According to GGA-PBEsol, GaAl4N5 (I-4, no. 82) has a reciprocal of the direction-averaged inverse hole effective mass of 0.613 m_0, an isotropic shear modulus μ (Hill approximation) of 115.7 GPa, a Young's modulus (Voigt–Reuss–Hill average) of 290.6 GPa, a C11 of 321.9 GPa, a C12 of 116.4 GPa and a C13 of 155.3 GPa.
According to DFT-LDA, RbOsF6 (R-3m) has a reciprocal of the direction-averaged inverse hole effective mass of 6.281 m_0 and a highest spin moment of any atom of 2.018 μ_B.
At the r²SCAN level, Ba3PCl3 (Pm-3m, no. 221) shows a reciprocal of the direction-averaged inverse hole effective mass of 0.404 m_0.
According to vdW-DF, KSnAs (P3m1, no. 156) has a reciprocal of the direction-averaged inverse hole effective mass of 0.356 m_0.
According to GGA-PBEsol, Al4P3As (Amm2, no. 38) has a reciprocal of the direction-averaged inverse hole effective mass of 0.320 m_0, an isotropic shear modulus μ (Hill approximation) of 44.13 GPa, a Young's modulus (Voigt–Reuss–Hill average) of 112.5 GPa, a Poisson's ratio (Voigt–Reuss–Hill average) of 0.274 and a theoretical Vickers hardness (Hv, empirical model) of 6.663 GPa.
At the TASK level, Ra3SrTe4 (Cmmm, no. 65) shows a reciprocal of the direction-averaged inverse hole effective mass of 0.516 m_0.
At the r²SCAN level, AuBGeO4 (I-4, no. 82) (remark: doubtful) shows a reciprocal of the direction-averaged inverse hole effective mass of 3.148 m_0.
According to r²SCAN, BAl6P6As (R3m, no. 160) has a reciprocal of the direction-averaged inverse hole effective mass of 0.399 m_0.
At the r²SCAN level, CsMgAs (C2/m, no. 12) shows a reciprocal of the direction-averaged inverse hole effective mass of 0.429 m_0.
According to GGA-PBEsol, RbNaZn2As2 (P-3m1) has a reciprocal of the direction-averaged inverse hole effective mass of 0.080 m_0, an isotropic shear modulus μ (Hill approximation) of 24.91 GPa, a Young's modulus (Voigt–Reuss–Hill average) of 60.81 GPa, a C11 of 115.7 GPa and a C12 of 35.67 GPa.
According to r2SCAN+D4, Sr2La2O2Te3 (C2/m, no. 12) has a reciprocal of the direction-averaged inverse hole effective mass of 0.431 m_0.
At the GGA-PBEsol level, NiY2GeO6 (R-3, no. 148) (remark: doubtful) shows a reciprocal of the direction-averaged inverse hole effective mass of 1.543 m_0.
At the OFR2 level, CaGa2As2O7 (R32, no. 155) shows a reciprocal of the direction-averaged inverse hole effective mass of 2.840 m_0.
According to GGA-PBEsol, Ga2AlB2P5 (Cm) has a reciprocal of the direction-averaged inverse hole effective mass of 0.376 m_0, an isotropic shear modulus μ (Hill approximation) of 71.93 GPa, a Young's modulus (Voigt–Reuss–Hill average) of 176.1 GPa, a Poisson's ratio (Voigt–Reuss–Hill average) of 0.224 and a theoretical Vickers hardness (Hv, empirical model) of 10.86 GPa.
According to r²SCAN, In2SnTe3S2 (P1, no. 1) has a reciprocal of the direction-averaged inverse hole effective mass of 1.848 m_0, an isotropic shear modulus μ (Hill approximation) of 8.62 GPa, a Young's modulus (Voigt–Reuss–Hill average) of 21.51 GPa, a frequency of the highest optical mode at Γ in the computed cell of 340.9 cm-1, a Poisson's ratio (Voigt–Reuss–Hill average) of 0.248 and a longitudinal wave velocity of the polycrystalline aggregate of 2.413 km s⁻¹.
According to GGA-PBEsol, MgPbF6 (Fm-3m, no. 225) (remark: doubtful) has a reciprocal of the direction-averaged inverse hole effective mass of 2.948 m_0.